Calculated properties

We ran r2SCAN+U on CrVMo2O6 in R3, rhombohedral and found that its mean atomic volume is 11 Å3/atom.